[PBEsol] tetragonal SiGe3O8 in P-4, tetragonal, under biaxial strain of +2.4% in the (001) plane, other dimensions fixed (remark: without LO-TO splitting): top zone-centre optical mode = 1010 cm^-1
[PBEsol] L12 FePd3, (110) plane strained biaxially by +3%: density of states N(E) averaged over approximately EF ± 0.2 eV = 0.915 states/eV per atom, Fermi-surface average of vF = 2.911 10⁵ m/s, DOS spin polarization near EF = -49.23 %, largest local magnetic moment (spin contribution) = 3.359 μB, strain energy = 26.39 meV/atom, direction-averaged in-plane stress σip (positive for tension) = 9.643 GPa; vs observed: unstrained FePd3 (Cu3Au type, Pm-3m): ordered moment = 2.73 μB (for Fe, 300 K, neutron diffraction and magnetization)
[r2SCAN+rVV10] rhombohedral RbWF6 in R-3, rhombohedral, in the unit cell of RbCrF6 (remark: doubtful: the cells may be in different spin or electronic states, so their differences needn't come from the stated change): density of states N(E) averaged over approximately EF ± 0.2 eV = 1.833 states/eV per atom
[PBEsol+DMFT] MnTe in Cmc21: calculated bandgap energy = 2.56 eV; vs observed: MnTe (NiAs type, P63/mmc): optical gap = 1.3 eV (bulk, p-d transition)
[r2SCAN+D3(BJ)-ATM+SOC] monoclinic Ag2Sc2S3Se in C2, monoclinic, (001) plane strained biaxially by +2%: calculated bandgap energy = 1.96 eV
[PBEsol] trigonal Nb3W2Mo4 in P-3m1, trigonal: compression modulus = 258 GPa
[r²SCAN] TiIrGe in P-6m2, +1.5% uniaxial strain along [0001], other dimensions held (remark: without LO-TO splitting): top zone-centre optical mode = 258 cm^-1
[PBEsol] hexagonal Ta2V3N5 in P-6m2, hexagonal: density of states N(E) averaged over approximately EF ± 0.2 eV = 0.110 states/eV per atom, Hill shear modulus = 257.9 GPa, Hill-averaged Young's modulus = 621.6 GPa, C11 = 648.6 GPa, C12 = 198.4 GPa, C13 = 148.1 GPa